Simulation summary

HSE06 (partly with r2SCAN force constants) + T-matrix and Boltzmann transport gives a Pb-for-Si substitution in 3C-silicon carbide [F-43m] (charge state 0, 1×10²⁰ defects per cm³) (remark: the same calculation in r2SCAN missed its lab check; from a small supercell, whose images affect the defect strongly) a mean phonon-defect scattering rate at 2 THz (force-constant perturbation only) of 0.023 ns⁻¹, a mean phonon-defect scattering rate at 3 THz (force-constant perturbation only) of 0.15 ns⁻¹, a mean phonon-defect scattering rate at 4 THz (force-constant perturbation only) of 0.76 ns⁻¹, a mean phonon-defect scattering rate at 6 THz (force-constant perturbation only) of 11 ns⁻¹, a mean phonon-defect scattering rate at 8 THz (force-constant perturbation only) of 84 ns⁻¹ and a mean phonon-defect scattering rate at 12 THz (force-constant perturbation only) of 31 ns⁻¹.
r2SCAN+rVV10 gives the reaction HF(g) → F(surface) + 1/2 H2(g) on initially bare Cu(110), after adsorbing 2.8 F per nm² (0.72 nm² cell) (remark: this method missed its lab check) a coverage-averaged reaction energy, 0 → this coverage of -0.65 eV.
r²SCAN predicts that an O atom (bonded to 1 In and 2 Ga; 3.10 Å from the defect) at an O vacancy holding one H (charge -1; as H on metal; the missing O was bonded to 3 In and 1 Ga; nearest metals In at 2.0 Å, Ga at 2.1 Å, In at 2.2 Å, In at 2.4 Å and Ga at 3.2 Å) in amorphous In-Ga-O with In:Ga = 1:1 (remark: such values missed their lab check; a learned potential made the glass; it may ionize in a larger cell; metals trap two of the electrons, and in HSE06 such forms are almost never as stable as charge +1) has a ¹⁷O quadrupole coupling constant (C_Q) of 5.73 MHz and an asymmetry parameter of the nuclear quadrupole interaction of 0.01.
r2SCAN+rVV10 predicts that a 3-atom Ru cluster on Pt(111) (lowest form found, unreacted with the surface) (remark: this method missed its lab check; the program warned about an electronic state; its magnetic state differs between methods) has a formation energy per metal atom (reference: bulk metal) of 1.51 eV and an average binding energy per atom of the supported cluster, free-atom reference (positive = bound) of 5.16 eV.
ωB97M-V/SMD//B3LYP-D4 gives the intermediate in the aqueous cleavage of the Si-F bond of SiH2(SiH3)-F (a cluster model of silicon after a halogen's etch) by OH⁻ (3 further explicit waters, etchant at 1 mol/L, associative path; at this point: adduct) a Si-F WBO (bond to leaving group) of 0.35, a q_IAO(central Si) of 0.92 e, a q_IAO(leaving F) of -0.68 e and a WBI(Si–O, new bond) of 0.52.
LAK ΔSCF on r2SCAN geometries gives an O atom (neighbours Ga at 1.81 Å (which has 4 O), In at 2.08 Å (6 O), In at 2.17 Å (5 O)) in amorphous 3:1:1 indium-gallium-zinc oxide (defect-free, melt-quenched sample 4) (remark: not checked against measurements; a learned potential made the glass) an E_B(O 1s) − ⟨E_B(O 1s, defect-free film)⟩ of -0.11 eV.
RPBE on r2SCAN geometries predicts that substitutional Cr on the Al sublattice at an anti-phase boundary on (111) in scandium trialuminide [Pm-3m] (rigid-body shift (1/2)[1-10]) (remark: not checked against measurements) has a segregation energy at the site closest to the fault plane (negative = bound) of 0.070 eV and a ΔE_seg (most favorable site near the fault, negative = segregation favored) of -0.392 eV.
LAK on r2SCAN geometries predicts that an O atom (bonded to 3 In at 2.04 to 2.07 Å) in amorphous 2:2:1 indium-gallium-zinc oxide (defect-free, melt-quenched sample 2) (remark: such values missed their lab check; a learned potential made the glass) has a ¹⁷O quadrupole coupling constant (C_Q) of 3.70 MHz.